DFT results

[RPBE] CeOs2B2 (Fddd), compare: elements: volume in RPBE = 15.21 Å³ per atom, formation energy in RPBE = -0.486 eV per atom, largest moment on an atom in RPBE = 0.00 μB